## gas-phase oxidative addition Ru(C2H5)Cp(CO) + SiH2Cl2 → Ru(SiH2Cl)(C2H5)CpCl(CO)
ωB97M-V//ωB97X-D3(BJ) results
Eckart tunnelling factor κ at 100 °C for the highest TS: 1
Eckart tunnelling factor κ at 200 °C for the highest TS: 1
Eckart tunnelling factor κ at 300 °C for the highest TS: 1
Eckart tunnelling factor κ at 400 °C for the highest TS: 1

## bare W(110) surface, MoCl5 adsorbed on a full inhibitor layer of trichloro(propyl)silane (bound by Si(nPr)Cl3 → SiC3H7* + 3 Cl*; 1.3 per nm²), less one molecule per cell,, A = 1.48 nm², P = 10 Pa
transition-state theory on r²SCAN+rVV10 results
remark: not checked against measurements; the inhibitors move aside, over an unknown barrier; with estimated vibrations
log10(equilibrium coverage) of the molecularly adsorbed species at 400 °C, as a fraction of sites and with reactions neglected: 0.0

## S adsorbed on clean Ni(111), coverage 19.2 nm⁻², 0.62 nm² surface cell
r²SCAN+rVV10 results
remark: a rebuilt layer, which a real surface needn't reach; its electronic state is in doubt
⟨q_Bader⟩, added S, CN_Ni = 3: -0.45 e
average S–Ni bond length of added S bonded to 3 Ni: 2.131 Å

## amorphous InGaZnO4 (a-InGaZnO4), O atom (bonded to 2 Ga and 1 Zn; 3.06 Å from the defect) at interstitial H (charge -1; as H on metal; nearest metals Ga at 1.7 Å, Zn at 1.7 Å, Ga at 3.0 Å, In at 3.3 Å and Ga at 3.4 Å)
r2SCAN results
remark: not checked against measurements; a learned potential made the glass; the structure isn't a minimum in HSE06; usually not the lowest form at this charge; without the cell's charged background, about 0.2 eV higher per unit of positive charge; with the core hole its sign may differ
initial-state O 1s binding energy relative to the average for oxygen in the defect-free film: -0.64 eV
initial-state chemical shift of the O 1s XPS binding energy from the same atom's defect-free value: -0.42 eV

## rhombohedral Ni3S2, crystal structure from r2SCAN
PBEsol + Boltzmann transport with a constant mean free path results
remark: the same calculation in r2SCAN missed its lab check
apparent carrier density 1/(e·abs(⟨R_H⟩)) at 295 K: 6.08 ×10²² cm⁻³
Hall mobility per nanometre of carrier mean free path (T = 295 K): 0.538 cm²/(V s)

## amorphous InZnO_x (In/Zn = 2/1), O atom (bonded to 3 In and 1 Zn; 3.40 Å from the defect) at an O vacancy (charge +2; the missing O was bonded to 4 In; nearest metals In at 2.0 Å, In at 2.1 Å, In at 2.3 Å, In at 2.6 Å and In at 3.4 Å)
r2SCAN results
remark: not checked against measurements; a learned potential made the glass; without the cell's charged background, about 0.2 eV higher per unit of positive charge; with the core hole its sign may differ
initial-state O 1s binding energy relative to the average for oxygen in the defect-free film: -0.05 eV
initial-state chemical shift of the O 1s XPS binding energy from the same atom's defect-free value: -0.14 eV

## the reaction Pt(acac)2(g) + 1/3 Si3H8(g) → PtSi(s) + 2 CH3C(O)CHCCH2(g) + 1/3 H2(g) + 2 H2O(g), acac: acetylacetonate
ωB97M(2) with measured sublimation enthalpies and rev-vdW-DF2's formation energy of the solid results
remark: the same calculation in ωB97M-V missed its lab check
298 K reaction enthalpy: 0.41 eV

## C (Fd-3m), Hf on C's site, charge 0, atom: C with 3 C at 1.47 to 1.54 Å and 1 Hf at 1.89 Å, 1.9 Å from the defect
r²SCAN ΔSCF results
remark: such values missed their lab check
C 1s core-electron binding energy shift (ΔCEBE) relative to the pristine lattice: -2.22 eV
initial-state contribution to the C 1s core-level shift relative to the perfect crystal: -2.06 eV
ΔE_B(C 1s) due to final-state effects (vs. the pristine host): -0.16 eV

## [1-100](11-24) symmetric tilt GB (tilt axis, then GB plane) in hcp Hf
r2SCAN results
remark: may include another fault beside the boundary; a lower structure may exist; may depend on the cell's size; the boundary is a wide layer
closest Hf-Hf approach: 2.99 Å

## SiSiSi adsorbed on the Rh(111) surface
RPBE//rev-vdW-DF2 results
remark: the same calculation in rev-vdW-DF2 missed its lab check; an adsorbate's atoms are at most weakly bonded to each other
formation energy w.r.t. SiH4(g) + H2(g): -3.06 eV

## amorphous SiO2 with 4.1 OH per nm², reaction [C4H10O2Si]H* + Ru(EtCp)2 → [C4H10O2Si]Ru(EtCp)* + EtCpH (Ru(EtCp)2 = bis(ethylcyclopentadienyl)ruthenium) at a full inhibitor layer of butyltrihydroxysilane (bound by Si(nBu)(OH)3 + H* → SiC4H11O2* + H2O; 2.8 per nm²), 1.45 nm² cell, gas at 10 Pa
transition-state theory on optB88-vdW//r²SCAN+rVV10 results
remark: not checked against measurements; one patch of a glass that a learned potential made; the slab has a lower form; with estimated vibrations
Arrhenius activation energy referenced to the adsorbed state at 250 °C: 1.86 eV
log10 of the forward rate constant from the adsorbed state (s⁻¹) at 250 °C: -6.9
log10 of the reverse rate constant in s⁻¹ at 250 °C: 4.8
E_a,des of the gaseous product at 250 °C (Arrhenius): 1.62 eV
250 °C desorption rate constant of the gaseous product, as log10(k/s⁻¹): 2.2
decadic logarithm of the reaction probability per incident molecule at 250 °C: -17.1

## 4H-SiC (P63mc), Sr on Si's site, 4H polytype, quasi-cubic (k) Si site, charge -2, no free-carrier scattering, 1e20 defects/cm³
HSE06 (partly with r²SCAN force constants) + T-matrix and Boltzmann transport results
remark: the same calculation in r2SCAN missed its lab check on dopants that give free carriers; the defect's scattering is probably a little low; from a small supercell, whose images affect the defect strongly
mean defect scattering rate of 2 THz phonons: 3.0 ns⁻¹
mean defect scattering rate of 3 THz phonons: 470 ns⁻¹
mean defect scattering rate of 4 THz phonons: 130 ns⁻¹
mean defect scattering rate of 6 THz phonons: 67 ns⁻¹
mean defect scattering rate of 8 THz phonons: 130 ns⁻¹
mean defect scattering rate of 12 THz phonons: 110 ns⁻¹

## gaseous GeCl2(OPh), name: dichloro(phenoxo)germanium
ωB97M-V//ωB97X-D3(BJ) results
remark: not checked against measurements
adiabatic EA: 3.84 eV

## Cl_i defect in amorphous In-Ga oxide, cation ratio In:Ga = 1:2, site average, E_F at the conduction-band edge, referenced to ½Cl2
r2SCAN results
remark: a learned potential made the glass; not checked against measurements
formation energy in charge state -1: -0.56 eV

## InCl(NH2)⁺ + Cl + 2e⁻ channel in electron ionization of gaseous InCl2(NH2)
r²SCAN-D4//ωB97X-D3(BJ) results
remark: not checked against measurements
thermochemical threshold at 0 K: 11.31 eV

## gaseous ZnMe(hmds), name: (bis(trimethylsilyl)amido)(methyl)zinc
B2GP-PLYP-D3(BJ)//ωB97X-D3(BJ) results
remark: not checked against measurements
vertical ionisation energy (VIE): 8.44 eV
adiabatic ionisation energy: 7.97 eV